First-principles data

We ran PBEsol on migration of the Li interstitial in cubic Sc2O3 [Ia-3] (path: the lowest for long-range travel, charge +1) (remark: a rival form or path lies close; not checked against measurements) and found that its lowest principal value of the elastic dipole difference, saddle point minus orientation-averaged ground state (positive = expansive) is -4.2 eV, its ΔP_2 (ΔP_1 ≤ ΔP_2 ≤ ΔP_3), principal values of the saddle-point elastic dipole minus the orientation-averaged ground-state dipole, positive = expansive is 1.6 eV and its ΔP_max, largest principal elastic dipole of the transition state after subtracting the orientation-averaged ground-state dipole (positive for dilatation of the crystal) is 3.2 eV.
We ran DD-r²SCAN on vacancy-mediated N diffusion on the O sublattice in hexagonal La2O3 (path: the lowest for long-range travel within one plane, charge -1) (remark: a rival form or path lies close; not checked against measurements) and found that its lowest principal value of the elastic dipole difference, saddle point minus orientation-averaged ground state (positive = expansive) is -0.2 eV, its ΔP_2 (ΔP_1 ≤ ΔP_2 ≤ ΔP_3), principal values of the saddle-point elastic dipole minus the orientation-averaged ground-state dipole, positive = expansive is 2.2 eV and its ΔP_max, largest principal elastic dipole of the transition state after subtracting the orientation-averaged ground-state dipole (positive for dilatation of the crystal) is 3.9 eV.
We ran r2SCAN on migration of the Br interstitial in o-HfO2 [Pca21] (path: the lowest for long-range travel along one line, charge +1) (remark: a rival form or path lies close; not checked against measurements) and found that its lowest principal value of the elastic dipole difference, saddle point minus orientation-averaged ground state (positive = expansive) is -14.2 eV, its ΔP_2 (ΔP_1 ≤ ΔP_2 ≤ ΔP_3), principal values of the saddle-point elastic dipole minus the orientation-averaged ground-state dipole, positive = expansive is -5.2 eV and its ΔP_max, largest principal elastic dipole of the transition state after subtracting the orientation-averaged ground-state dipole (positive for dilatation of the crystal) is 12.1 eV.
When vacancy-mediated O diffusion on the S sublattice in zinc-blende ZnS [F-43m] (path: the lowest for long-range travel, charge 0) is calculated with HSE06 (remark: a rival form or path lies close; not checked against measurements), the lowest principal value of the elastic dipole difference, saddle point minus orientation-averaged ground state (positive = expansive) is 14.2 eV, the ΔP_2 (ΔP_1 ≤ ΔP_2 ≤ ΔP_3), principal values of the saddle-point elastic dipole minus the orientation-averaged ground-state dipole, positive = expansive is 18.7 eV and the ΔP_max, largest principal elastic dipole of the transition state after subtracting the orientation-averaged ground-state dipole (positive for dilatation of the crystal) is 24.8 eV.
We ran r2SCAN on vacancy-mediated Cu diffusion on the Au sublattice in Au (path: the lowest for long-range travel) (remark: a rival form or path lies close; the same calculation in PBEsol missed its lab check) and found that its lowest principal value of the elastic dipole difference, saddle point minus orientation-averaged ground state (positive = expansive) is 1.3 eV, its ΔP_2 (ΔP_1 ≤ ΔP_2 ≤ ΔP_3), principal values of the saddle-point elastic dipole minus the orientation-averaged ground-state dipole, positive = expansive is 2.1 eV and its ΔP_max, largest principal elastic dipole of the transition state after subtracting the orientation-averaged ground-state dipole (positive for dilatation of the crystal) is 4.9 eV.
We ran PBEsol on vacancy-mediated C diffusion on the O sublattice in O1 Zn1 (path: the lowest for long-range travel, charge 0) (remark: a rival form or path lies close; not checked against measurements) and found that its lowest principal value of the elastic dipole difference, saddle point minus orientation-averaged ground state (positive = expansive) is -4.4 eV, its ΔP_2 (ΔP_1 ≤ ΔP_2 ≤ ΔP_3), principal values of the saddle-point elastic dipole minus the orientation-averaged ground-state dipole, positive = expansive is 6.0 eV and its ΔP_max, largest principal elastic dipole of the transition state after subtracting the orientation-averaged ground-state dipole (positive for dilatation of the crystal) is 11.1 eV.
We ran HSE06 on vacancy-mediated Cl diffusion on the O sublattice in monoclinic ZrO2 [P21/c] (path: the lowest for long-range travel within one plane, charge +3) (remark: a rival form or path lies close; not checked against measurements) and found that its lowest principal value of the elastic dipole difference, saddle point minus orientation-averaged ground state (positive = expansive) is -14.1 eV, its ΔP_2 (ΔP_1 ≤ ΔP_2 ≤ ΔP_3), principal values of the saddle-point elastic dipole minus the orientation-averaged ground-state dipole, positive = expansive is -4.7 eV and its ΔP_max, largest principal elastic dipole of the transition state after subtracting the orientation-averaged ground-state dipole (positive for dilatation of the crystal) is 13.2 eV.
We ran r2SCAN on migration of the Hf interstitial in CuAu-type In0.5Ga0.5As (an ordered alloy, path: the lowest for long-range travel within one plane, charge +2) (remark: a rival form or path lies close; not checked against measurements) and found that its lowest principal value of the elastic dipole difference, saddle point minus orientation-averaged ground state (positive = expansive) is -6.2 eV, its ΔP_2 (ΔP_1 ≤ ΔP_2 ≤ ΔP_3), principal values of the saddle-point elastic dipole minus the orientation-averaged ground-state dipole, positive = expansive is -2.8 eV and its ΔP_max, largest principal elastic dipole of the transition state after subtracting the orientation-averaged ground-state dipole (positive for dilatation of the crystal) is -0.1 eV.
We ran r2SCAN on migration of the Be interstitial in ordered Hf0.5Zr0.5O2 [Pc] (an ordered alloy, path: the lowest for long-range travel along one line, charge +2) (remark: a rival form or path lies close; not checked against measurements) and found that its lowest principal value of the elastic dipole difference, saddle point minus orientation-averaged ground state (positive = expansive) is -4.7 eV, its ΔP_2 (ΔP_1 ≤ ΔP_2 ≤ ΔP_3), principal values of the saddle-point elastic dipole minus the orientation-averaged ground-state dipole, positive = expansive is -0.3 eV and its ΔP_max, largest principal elastic dipole of the transition state after subtracting the orientation-averaged ground-state dipole (positive for dilatation of the crystal) is 4.8 eV.
When vacancy-mediated W diffusion on the Mo sublattice in Mo (path: the lowest for long-range travel) is calculated with r2SCAN (remark: a rival form or path lies close; the same calculation in PBEsol missed its lab check), the lowest principal value of the elastic dipole difference, saddle point minus orientation-averaged ground state (positive = expansive) is -4.2 eV, the ΔP_2 (ΔP_1 ≤ ΔP_2 ≤ ΔP_3), principal values of the saddle-point elastic dipole minus the orientation-averaged ground-state dipole, positive = expansive is 2.4 eV and the ΔP_max, largest principal elastic dipole of the transition state after subtracting the orientation-averaged ground-state dipole (positive for dilatation of the crystal) is 2.4 eV.
When vacancy-mediated Si diffusion on the B sublattice in c-BN (path: the lowest for long-range travel, charge -2) is calculated with HSE06 (remark: not checked against measurements), the lowest principal value of the elastic dipole difference, saddle point minus orientation-averaged ground state (positive = expansive) is -4.8 eV, the ΔP_2 (ΔP_1 ≤ ΔP_2 ≤ ΔP_3), principal values of the saddle-point elastic dipole minus the orientation-averaged ground-state dipole, positive = expansive is -3.9 eV and the ΔP_max, largest principal elastic dipole of the transition state after subtracting the orientation-averaged ground-state dipole (positive for dilatation of the crystal) is 14.3 eV.
We ran r2SCAN on Al migration by the interstitial mechanism in zinc-blende InP [F-43m] (path: the lowest for long-range travel, charge +3) (remark: this method missed its lab check) and found that its lowest principal value of the elastic dipole difference, saddle point minus orientation-averaged ground state (positive = expansive) is -5.4 eV, its ΔP_2 (ΔP_1 ≤ ΔP_2 ≤ ΔP_3), principal values of the saddle-point elastic dipole minus the orientation-averaged ground-state dipole, positive = expansive is -3.3 eV and its ΔP_max, largest principal elastic dipole of the transition state after subtracting the orientation-averaged ground-state dipole (positive for dilatation of the crystal) is 0.5 eV.
We ran PBEsol on migration of the Zn interstitial in As1 Ga1 (path: the lowest for long-range travel, charge +2) (remark: the same calculation in r2SCAN missed its lab check) and found that its lowest principal value of the elastic dipole difference, saddle point minus orientation-averaged ground state (positive = expansive) is -0.6 eV, its ΔP_2 (ΔP_1 ≤ ΔP_2 ≤ ΔP_3), principal values of the saddle-point elastic dipole minus the orientation-averaged ground-state dipole, positive = expansive is 0.6 eV and its ΔP_max, largest principal elastic dipole of the transition state after subtracting the orientation-averaged ground-state dipole (positive for dilatation of the crystal) is 0.6 eV.
We ran HSE06 on migration of the C interstitial in bixbyite Y2O3 (path: the lowest for long-range travel, charge +4) (remark: a rival form or path lies close; not checked against measurements) and found that its lowest principal value of the elastic dipole difference, saddle point minus orientation-averaged ground state (positive = expansive) is -10.2 eV, its ΔP_2 (ΔP_1 ≤ ΔP_2 ≤ ΔP_3), principal values of the saddle-point elastic dipole minus the orientation-averaged ground-state dipole, positive = expansive is 1.0 eV and its ΔP_max, largest principal elastic dipole of the transition state after subtracting the orientation-averaged ground-state dipole (positive for dilatation of the crystal) is 2.1 eV.
We ran HSE06 on migration of the Ga interstitial in anatase (TiO2) (path: the lowest for long-range travel, charge +3) (remark: not checked against measurements) and found that its lowest principal value of the elastic dipole difference, saddle point minus orientation-averaged ground state (positive = expansive) is -6.0 eV, its ΔP_2 (ΔP_1 ≤ ΔP_2 ≤ ΔP_3), principal values of the saddle-point elastic dipole minus the orientation-averaged ground-state dipole, positive = expansive is 0.2 eV and its ΔP_max, largest principal elastic dipole of the transition state after subtracting the orientation-averaged ground-state dipole (positive for dilatation of the crystal) is 4.2 eV.
When migration of the P interstitial in Al1 As1 (path: the lowest for long-range travel, charge +1) is calculated with HSE06 (remark: a rival form or path lies close; a doubtful electronic state; not checked against measurements), the lowest principal value of the elastic dipole difference, saddle point minus orientation-averaged ground state (positive = expansive) is -5.1 eV, the ΔP_2 (ΔP_1 ≤ ΔP_2 ≤ ΔP_3), principal values of the saddle-point elastic dipole minus the orientation-averaged ground-state dipole, positive = expansive is -2.9 eV and the ΔP_max, largest principal elastic dipole of the transition state after subtracting the orientation-averaged ground-state dipole (positive for dilatation of the crystal) is 8.1 eV.